interstitial N at the metastable form of the coincidence interface of Si-terminated NiSi2(111) with O-terminated α-quartz SiO2(0001), areal solute density 1/0.88 nm⁻², commensurate 7:4 surface cells, θ = 19.1°, ε(SiO2) = 2.4%, 2.4%
functional: DFT (r2SCAN)
remark: not checked against measurements; an idealized interface, with no sites tried inside the SiO2; the partner has distorted; the clean interface may be only metastable; the fracture surfaces are metastable; the conductor would break within itself first; the bare oxygen-rich face may have a lower form
E_seg,FS (interstitial site in bulk NiSi2, solute on the NiSi2 fracture surface, negative if favourable): -3.05 eV